First-principles data

[PET-OMAD-S (machine-learned potential)] Cd₅STe₃Se [P1]: enthalpy of formation = -0.45 eV atom⁻¹